Within r²SCAN, Hf2CuGa2 (C2/m) is found to have a theoretical band gap with SOC of 0.00 eV.

Within r²SCAN, Zr2CuSi4 (Cmcm, No. 63) is found to have an ε′(633 nm) of 6.8 and an absorptive part ε2 of the complex permittivity for 633 nm light of 23.

Within r²SCAN, HfIrPt (Cmcm) is found to have an ε2^inter(0.5 eV) of 28, an ε2^inter(0.75 eV) of 20, an ε2^inter(1 eV) of 25, an ε2^inter(1.25 eV) of 32, an ε2^inter(1.5 eV) of 29 and an ε2^inter(2 eV) of 19.

HfNiCuIn (P-3m1, No. 164) was studied in r²SCAN, where its theoretical band gap with SOC equals 0.00 eV.

Within r2SCAN+rVV10, KNaAsSe3 (Cmcm) is found to have an unscreened plasma energy of the conduction electrons of 2.60 eV, a smallest principal value of unscreened ħω_p of 0.09 eV, an energy of the lowest plasmon mode of 1.80 eV, an interband transition threshold of 1.01 eV, a width of the transparency window above the plasmon of 0.00 eV and a solar absorptivity of the opaque material of 72 %.

Within r2SCAN+U shifted to the HSE06 gap, NiTiF6 (R-3, No. 148) is found to have an absorption threshold for vertical transitions at α = 1 μm⁻¹ of 5.13 eV, a theoretical absorption threshold measured from the band-gap energy of 0.03 eV, an absorption threshold for vertical transitions at α = 10 μm⁻¹ of 5.23 eV, a linear absorption coefficient (direct transitions, 589 nm) of 0.00 per μm and an ideal PCE at 0.5 μm absorber thickness (direct transitions only) of 0.0 %.

CaAg2SiF8 (P2/m, No. 10) was studied in r²SCAN, where its average Bader charge of Ag equals 0.80 e, its average Bader charge of Ca equals 1.71 e, its average Bader charge of Si equals 3.41 e and its average Bader charge of F equals -0.84 e.

Within r²SCAN, BaEr2S4 (Pnma) is found to have a nearest-neighbour Er–S distance of 2.67 Å and a nearest-neighbour Ba–S distance of 3.18 Å.